DFT results

LiNbO3-type SnZnO3(0001) slab (R3c); r²SCAN (remark: may be polar); E_surf 1.56 J/m^2
Ag2Mn (Immm); a learned potential; energy difference E(lowest other structure found) − E(crystal) with both relaxed by an ML potential instead of DFT -1 meV per atom
AlSbO4 (Cmm2), gap: G0W0, wavelength: 589, thickness: 500; G0W0@r2SCAN; computed target G0W0 bandgap for the scissors-shifted spectrum 2.30 eV; computed QP gap at the G0W0 level 2.30 eV
MgCuNaSiS4 (Pc); r²SCAN; dh 1.9 pC/N; largest shear component of the piezoelectric tensor dij 18.8 pC/N; maximum thickness-shear mode (TSM) coupling k² 9.4 %; figure of merit for sensing in a substrate-clamped film 8.6 GV/m
L21 PbMnRh2; r²SCAN; heat of formation -0.28 eV atom⁻¹
Sn2SbS2I3 (Cmc21); r2SCAN+rVV10; computed band-gap energy 1.01 eV; vs experimental value: Sn2SbS2I3 (orthorhombic, Cmcm): band gap = 1.5 eV
Re2Ba2O9 (Pnma); r²SCAN; bulk modulus B0 31 GPa
orthorhombic SnCa2, temperature: 600, bands: hse06, carriers: electrons, doping: 19; perturbation theory (r2SCAN); optical dielectric constant (AMSET input) 14.2
NbTlSe3(001) slab (Pnma), another cut of the same face; r2SCAN+rVV10; E_surf 0.37 J/m^2
Re2WTi(01-18) slab (R-3m); PBEsol; E_surf 3.45 J/m^2
LiSi7B6 (Cmce), compare: mixture; PBEsol against the same mixture relaxed again; E(compound) − E(competing-phase mixture) in PBEsol 48 meV per atom
Zr2Si (I4/mcm); a learned potential, harmonic, on a structure that the potential relaxed and DFT didn't; lowest zone-center optical phonon frequency (MLIP, imaginary shown as negative) 150 1/cm; highest zone-centre mode wavenumber from an ML force field neglecting LO/TO splitting 339 1/cm; lowest cell-doubling zone-boundary phonon frequency (MLIP, imaginary modes shown as negative) 104 1/cm; wavenumber of the largest imaginary mode from a machine-learned force field (written as negative, 0 if absent) 0 1/cm; MLIP maximum phonon frequency 340 1/cm; average phonon frequency from a machine-learning interatomic potential 213 1/cm
GaBeBO4 (R3); r²SCAN; magnetic moment per atom 0.00 μ_B/atom
IrYN2 (R-3m); HSE06; computed direct band gap 2.82 eV
HgZnS2 (I-42d); r2SCAN+rVV10; computed direct band gap 0.97 eV
ordered KGa0.5Al0.5Sn2 (Cc); r²SCAN; bulk modulus B0 38 GPa
ordered Mg0.5Zn0.5Sc3Ti4N8 (Pmm2); r²SCAN; shear modulus G 179 GPa; E 433 GPa
chalcopyrite CuInS2 (I-42d), temperature: 300; HSE06; lattice thermal conductivity (LTC) along the highest-LTC direction, HSE06-BTE, 300 K 9.53 W/mK; HSE06-BTE average κ_lat at 300 K with no isotope scattering 8.95 W/mK; HSE06 four-phonon scattering fraction for heat-carrying modes at 300 K 22 %; phonon MFP at 50% of cumulative κL at 300 K from the HSE06 Boltzmann transport equation 265.5 nm; phonon thermal conductivity along a at 300 K from the BTE with HSE06 force constants 8.62 W/mK; HSE06 phonon thermal conductivity in the b direction at 300 K from Boltzmann transport theory 8.62 W/mK; vs experimental value: thermal conductivity = 0.037 W/(cm K) (chalcopyrite)
ordered LiZnIn0.5Ga2.5As4 (Pmm2); r2SCAN+rVV10; shear modulus G 44 GPa; E 109 GPa
TaTi4N4(310) slab (I4/m); r²SCAN; E_surf 1.79 J/m^2
Ga2InOs (P-421m); r2SCAN+rVV10; bulk modulus B0 129 GPa
TaO5As (C2); r²SCAN; shear modulus G 76 GPa; E 171 GPa
Nb3TiO6 (R-3); r²SCAN; mean atomic volume 13.1 Å3/atom
Rh3LiGe6(0001) slab (P-3m1); r²SCAN; electron work function 3.45 eV
Nb2BaO6 (Cm); r2SCAN, of the electrons alone, at long wavelengths; birefringence δ 0.136; n 2.240
ZrMn3Rb4O2F10 (P4/mmm); PBEsol+U (remark: without LO-TO splitting); ω_max(Γ) 463 1/cm
ZrSc3N3 (Cm), spin-orbit: if heavy; r2SCAN with the coupling to phonons; Sommerfeld coefficient γ (r2SCAN, SOC-corrected where applicable) 9.76 mJ/(mol K²)
ZnSnAsP (I212121); strained cells' stresses (r2SCAN); longitudinal modulus M passed to AMSET 120 GPa
LiMgCrP2O8 (Cm), temperature: 300; r2SCAN+U (remark: without scattering by spins); largest principal value of the r2SCAN+U BTE lattice thermal conductivity tensor at 300 K 11.33 W/mK; directionally averaged isotopically pure lattice thermal conductivity κ_lat at 300 K from the Boltzmann transport equation with r²SCAN+U 9.52 W/mK; lattice thermal conductivity along the a axis at 300 K from the Boltzmann transport equation with r2SCAN+U 10.53 W/mK; lattice contribution to the thermal conductivity along b at 300 K (Peierls–Boltzmann equation, r2SCAN with a Hubbard U correction) 11.33 W/mK; κL along c at 300 K (r2SCAN+U, phonon BTE) 6.51 W/mK
PbSb2Te4 (R-3m); HSE06; computed direct band gap 0.61 eV
Rb2Mn3Te4 (Ibam); r2SCAN+rVV10; crystallographic density Dx 4.76 g/cm3; energy relative to the most stable decomposition products -62 meV per atom; cohesive energy (E_coh) 3.36 eV atom⁻¹
Sn3Al4BiP4S20Br (P1); r2SCAN+rVV10; mean atomic volume 25.9 Å3/atom